r2SCAN+SOC gives free holes in monoclinic bismuth diselenide (BiSe2) (C2/m) (remark: The undoped crystal's own electrons and holes change the coefficient by 10 μV/K or more up to 10¹⁸ per cm³ at 600 K and up to 10¹⁹ at 900 K, and the second set's often at heavier doping and lower temperature too. Those values hang on the gap, and on giving electrons and holes the same relaxation time. r2SCAN usually makes a gap too narrow. HSE06 gives these bands a gap of 0.70 eV) a thermopower at 600 K for a doping level of 1e+18 cm⁻³ of 490 μV K⁻¹, a thermopower at 600 K for a doping level of 1e+19 cm⁻³ of 369 μV K⁻¹, a thermopower at 600 K for a doping level of 1e+20 cm⁻³ of 195 μV K⁻¹ and a thermopower at 600 K for a doping level of 1e+21 cm⁻³ of 84 μV K⁻¹. HSE06+SOC predicts that conduction electrons in monoclinic AsTeSe (C2/m) has a thermopower at room temperature for a doping level of 1e+18 cm⁻³ of -343 μV K⁻¹, a thermopower at room temperature for a doping level of 1e+19 cm⁻³ of -187 μV K⁻¹, a thermopower at room temperature for a doping level of 1e+20 cm⁻³ of -125 μV K⁻¹ and a thermopower at room temperature for a doping level of 1e+21 cm⁻³ of -47 μV K⁻¹. r2SCAN+SOC gives conduction electrons in triclinic BaNpO4(OH)·H2O (P-1) (remark: The undoped crystal's own electrons and holes change the coefficient by 10 μV/K or more up to 10¹⁹ per cm³ at 900 K, and the second set's often at heavier doping and lower temperature too. Those values, of which some even have their sign reversed, hang on the gap, and on giving electrons and holes the same relaxation time. r2SCAN usually makes a gap too narrow. HSE06 gives these bands a gap of 3.18 eV; The electrons are so heavy that they may hop rather than move in bands, which the calculation assumes) a thermopower at room temperature for a doping level of 1e+18 cm⁻³ of -775 μV K⁻¹, a thermopower at room temperature for a doping level of 1e+19 cm⁻³ of -576 μV K⁻¹, a thermopower at room temperature for a doping level of 1e+20 cm⁻³ of -377 μV K⁻¹ and a thermopower at room temperature for a doping level of 1e+21 cm⁻³ of -170 μV K⁻¹. r2SCAN+U and HSE06 predicts that orthorhombic Fe2OF3 (Amm2) (remark: signs depend on the cell's orientation) has a piezoelectric coefficient d15 of -23.0 pC/N, a piezoelectric coefficient d24 of -0.9 pC/N, a piezoelectric coefficient d31 of -4.2 pC/N, a piezoelectric coefficient d32 of 2.2 pC/N and a piezoelectric coefficient d33 of 1.9 pC/N. r2SCAN+rVV10 gives orthorhombic BaSrAuN (Cmcm) a ΔE_f of -0.76 eV/atom. PBEsol+SOC predicts that ThCu2 (P6/mmm) has a ħω_p of 4.4 eV, a r.m.s. band velocity at the Fermi level of 0.44 ×10⁶ m/s, a density of states at the Fermi level for both spins of 0.72 per eV per atom, an electron-phonon coupling parameter λ_ep of 0.50, a transport e-ph coupling strength (λ_tr) of 0.52 and a phonon energy at 50% of the integrated transport EPC strength λ_tr of 11 meV. r2SCAN gives hexagonal aluminium iodate (Al(IO3)3) (P63) a longitudinal e_max of 1.46 C m⁻², a largest longitudinal piezoelectric charge coefficient of 35.9 pC/N, a maximum piezoelectric strain constant in shear of 35.0 pC/N, an absolute value of the hydrostatic piezoelectric charge coefficient of 32.1 pC/N, a maximum longitudinal piezoelectric voltage coefficient g_33* of 359 mV m/N and a (k_t²)_max of 41.8 %. r2SCAN gives ScIn3S6 (R3) a Sc root mean square displacement (1D RMSD) at 298 K of 0.097 Å, an In root mean square displacement (1D RMSD) at 298 K of 0.101 Å and a S root mean square displacement (1D RMSD) at 298 K of 0.096 Å.